Computed values

Compound; Case; Functional; Remark; Anharmonic wavenumber (Morse estimate) [cm-1]
hydroxylated hexagonal La2O3(0001), with 10.0 OH per nm²; band of the O-H stretch of weakly hydrogen-bonded OH bonded to Hf and two La (one mode per cell) at the reacting site before the step O-HfCl3* + H2O → O-HfCl2(OH)* + HCl (earlier: HfCl4 binds at O-H and loses Cl as HCl), 1.2 nm² cell; r2SCAN+rVV10; "such values missed their lab check in r2SCAN+rVV10; one of several forms of this termination; rough for a hydrogen-bonded group"; 3507
α-cristobalite SiO2(101) surface with 4.9 single silanol groups per nm²; band of the O-H stretch of weakly hydrogen-bonded OH bonded to Hf and Si (one mode per cell) at the reacting site after the step Ta-O-H* + HfCl4 → Ta-O-HfCl3* + HCl (earlier: TaCl5 binds at O-H and loses Cl as HCl, then H2O replaces the grafted group's Cl with OH, releasing HCl (four times)), 1.6 nm² cell; r2SCAN+rVV10; "such values missed their lab check in r2SCAN+rVV10; the product may have lower forms; rough for a hydrogen-bonded group"; 3362
amorphous InGaZnO4 with a surface OH density of 6.9 nm⁻²; band of the O-H stretch of hydrogen-bonded OH bonded to Al, Ga and In (one mode per cell) at the reacting site after the step O-H* + O-AlMe2* → (O)2AlMe* + CH4 (earlier: AlMe3 monomer binds at O-H and loses Me as CH4), 1.2 nm² cell; r2SCAN+rVV10; "such values missed their lab check in r2SCAN+rVV10; one small patch, and a learned potential made the glass; noisy force constants; the product may have lower forms; rough for a hydrogen-bonded group"; 2865
hydroxylated (0001) surface of α-Al2O3 at a bridging OH coverage of 15.3 nm⁻²; band of the O-H stretch of hydrogen-bonded OH bonded to two Al (2 modes per cell) at the reacting site before the step O-H* + HfBr4 → O-HfBr3* + HBr, 1.4 nm² cell; r2SCAN+rVV10; "such values missed their lab check in r2SCAN+rVV10; rough for a hydrogen-bonded group"; 3374